DFT results

Q: What does HSE06+D3(BJ) give for C5H8N4O4 [No. 9] (under 2 GPa)?
A: The computed VBM–CBM gap is 4.84 eV.

Task: estimate the PET-OMAD-S (machine-learned potential) result for NbVReMoB4 [No. 38] (biaxially strained by +0.5% in the (100) plane).
Answer: ΔE vs. the undeformed cell 0.736 meV/atom and direction-averaged in-plane stress σip (positive for tension) 2.373 GPa

Task: estimate the PBEsol result for corundum-type V2O3 [R-3c] (+1% uniaxial strain along [11-20]).
Answer: near-Fermi-level density of states (DOS, window half-width ≈ 0.2 eV) 0.313 states/eV per atom, spin polarization near the Fermi level 30.80 % and largest on-site spin moment 1.015 Bohr magnetons
In experiments on unstrained V2O3 (R-3c), the ordered moment is 1.2 μB (for V).

Task: estimate the rev-vdW-DF2 result for PbPd6Bi [No. 123] (remark: doubtful).
Answer: near-Fermi-level density of states (DOS, window half-width ≈ 0.2 eV) 0.511 states/eV per atom

Task: estimate the PBEsol result for Ti3Ir3Ge2Si [No. 189].
Answer: volume per atom 14.7 Å3/atom

Q: What does PBEsol give for Zr5Ru4Co [No. 123] (under 3 GPa)?
A: The volume per atom is 16.3 Å3/atom.

Task: estimate the r2SCAN result for In3Al3P2As4 [No. 156].
Answer: volume per atom 24.7 Å3/atom

Q: What does HSE06+BSE give for tantalum pentoxide (Ta2O5) [No. 12] (under 6 GPa)?
A: The spectral reflectance at 589 nm is 16.24 % and the n at 589 nm is 2.350.
Experiment gives Ta2O5 (phase not stated) at ambient pressure a refractive index of 2.28 (at 400 nm).

Task: estimate the r2SCAN result for Ba2IrCuAl4 [Amm2] (+2.4% biaxial strain in the (100) plane).
Answer: volume per atom 24.7 Å3/atom

Q: What does LDA give for NbSn3S2Se6 [No. 10] (-1.5% [001] uniaxial strain)?
A: The near-Fermi-level density of states (DOS, window half-width ≈ 0.4 eV) is 0.284 states/eV per atom.

Task: estimate the LDA result for Pb2SnZr3O9 [No. 123] (with the lattice vectors of Pb2SnTi3O9) (remark: doubtful).
Answer: electron effective mass m* 0.24 mₑ

Q: What does SevenNet-0 (machine-learned potential) give for AuCu2GeTe4 [No. 40]?
A: The bulk modulus B is 52 GPa.